DFT results

According to PET-MAD-S 1.6 (machine-learned potential), chalcopyrite zinc silicon diarsenide in No. 122 (+3.6% uniaxial strain along [001]) has an energy relative to the unstrained cell of 6.672 meV/atom and a uniaxial stress, positive in tension of 2.857 GPa.
According to DFT (r2SCAN), InAlCu2Y in No. 107 (at 5 GPa) has a volume of 18 Å³/atom.
According to DFT (r2SCAN), CdZnSr4O6 in No. 12 (at 6 GPa) has a volume of 15 Å³/atom.
At the PET-MAD-S 1.6 (machine-learned potential) level, Ta3TiC2 in No. 12 shows a bulk modulus of 220 GPa.
According to PET-OMAD-S (machine-learned potential), SnCdPb3Te5 in No. 160 (remark: without LO-TO splitting) has a highest zone-center phonon of 131 cm-1.
At the DFT (PBEsol) level, HgCsN3O6 in No. 146 (-3% biaxial strain in the (0001) plane) (remark: doubtful: two programs disagree under PBEsol) shows an electron effective mass of 0.40 m_e.
At the MS2 level, distrontium divanadate (Sr2V2O7) in No. 12 (remark: doubtful: it includes the strain energy of another functional's geometry) shows a formation energy of -2.8 eV/atom.
At the PET-OMat-S (machine-learned potential) level, Al4InN2As3 in No. 160 shows a formation energy of -0.3 eV/atom.